| Crystal | Case | Functional | Remark | Intrinsic coercive field from the path's steepest slope (forward) [MV/cm] | Intrinsic coercive field from the path's steepest slope (backward) [MV/cm] |
|---|---|---|---|---|---|
| polar orthorhombic (Pca21) ZrO₂ with Er on 6.25% of the cation sites and compensating vacancies on 1.56% of the O sites | (111) film at +2% biaxial strain, one quasi-random Zr30Er2O63 cell, uniform polarization reversal with the polar and spacer layers swapping roles | PBEsol | the same calculation in r2SCAN+rVV10 missed its lab check; real films switch at far lower fields | 4.9 | 3.0 |
| wurtzite AlN with 12.5% B and 12.5% Gd on the cation sublattice | stress-free, one quasi-random Al36B6Gd6N48 cell, uniform polarization reversal through the layered hexagonal structure | LDA | the same calculation in r2SCAN+rVV10 missed its lab check; real films switch at far lower fields | 55.4 | 47.0 |
| polar orthorhombic (Pca21) Hf0.75Zr0.25O2 with Gd on 12.5% of the cation sites and compensating vacancies on 3.12% of the O sites | stress-free, one quasi-random Hf21Zr7Gd4O62 cell, uniform polarization reversal with the polar and spacer layers swapping roles | r2SCAN+rVV10 | this method missed its lab check; real films switch at far lower fields | 8.8 | 1.6 |
| cation-codoped polar orthorhombic Hf₀.₅Zr₀.₅O₂ containing Ba (3.12% of cation sites) and W (3.12% of cation sites) | stress-free, one quasi-random Hf15Zr15BaWO64 cell, uniform polarization reversal through the tetragonal structure | r2SCAN | the same calculation in r2SCAN+rVV10 missed its lab check; the tetragonal structure is no minimum here, so the path may pass by others; real films switch at far lower fields | 8.4 | 9.0 |
| polar orthorhombic (Pca21) Hf₀.₂₅Zr₀.₇₅O₂ with Al on 6.25% of the cation sites and compensating vacancies on 1.56% of the O sites | stress-free, one quasi-random Zr23Hf7Al2O63 cell, uniform polarization reversal with the polar and spacer layers swapping roles | r2SCAN | the same calculation in r2SCAN+rVV10 missed its lab check; real films switch at far lower fields | 6.8 | 3.9 |
| polar orthorhombic (Pca21) HfO₂ with Gd on 6.25% of the cation sites and compensating vacancies on 1.56% of the O sites | (111) film at -2% biaxial strain, one quasi-random Hf30Gd2O63 cell, uniform polarization reversal through the tetragonal structure | r2SCAN | the same calculation in r2SCAN+rVV10 missed its lab check; real films switch at far lower fields | 8.1 | 9.6 |
| polar orthorhombic (Pca21) HfO₂ with In on 6.25% of the cation sites and compensating vacancies on 1.56% of the O sites | (001) film at 0% biaxial strain, one quasi-random Hf30In2O63 cell, uniform polarization reversal with oxygen crossing the cation planes, through Pbcm | PBEsol | the same calculation in r2SCAN+rVV10 missed its lab check; real films switch at far lower fields | 20.8 | 18.5 |
| wurtzite AlN with 8.33% Zn and 8.33% Ge on the cation sublattice | stress-free, one quasi-random Al40Zn4Ge4N48 cell, uniform polarization reversal through the layered hexagonal structure | PBEsol | the same calculation in r2SCAN+rVV10 missed its lab check; real films switch at far lower fields | 29.4 | 29.9 |
| wurtzite AlN with 8.33% Zn and 8.33% Zr on the cation sublattice | (0001) film at -3% biaxial strain, one quasi-random Al40Zn4Zr4N48 cell, uniform polarization reversal through the layered hexagonal structure | r2SCAN+rVV10 | this method missed its lab check; real films switch at far lower fields | 47.4 | 47.0 |
| wurtzite AlN with 8.33% Ca and 8.33% Ti on the cation sublattice | (0001) film at +3% biaxial strain, one quasi-random Al40Ca4Ti4N48 cell, uniform polarization reversal through the layered hexagonal structure | r2SCAN+rVV10 | this method missed its lab check; real films switch at far lower fields | 19.1 | 17.7 |
| polar orthorhombic (Pca21) Hf₀.₅Zr₀.₅O₂ with Zn on 3.12% of the cation sites and compensating vacancies on 1.56% of the O sites | (001) film at 0% biaxial strain, one quasi-random Zr16Hf15ZnO63 cell, uniform polarization reversal with oxygen crossing the cation planes, through Pbcm | r2SCAN+rVV10 | this method missed its lab check; real films switch at far lower fields | 15.6 | 15.6 |
| wurtzite-type Al₀.₆₇Sc₀.₃₃N doped with titanium on 8.33% of the cation sites and carbon on 8.33% of the anion sites | stress-free, one quasi-random Al28Sc16Ti4C4N44 cell, uniform polarization reversal through the layered hexagonal structure | LDA | the same calculation in r2SCAN+rVV10 missed its lab check; real films switch at far lower fields | 5.5 | 1.9 |